DFT results

We ran r2SCAN on Ca5Au2Bi in I4/mcm and found that its nearest neighbours (Au–Au) is 2.89 Å, its nearest neighbours (Ca–Au) is 3.06 Å and its nearest neighbours (Ca–Bi) is 3.41 Å.
When C8H11Cl2O2PPd in #2 is calculated with r2SCAN+rVV10, the nearest neighbours (H–C) is 1.08 Å, the nearest neighbours (C–C) is 1.39 Å, the nearest neighbours (C–O) is 1.45 Å, the nearest neighbours (P–O) is 1.59 Å, the nearest neighbours (Pd–P) is 2.19 Å and the nearest neighbours (Pd–Cl) is 2.29 Å.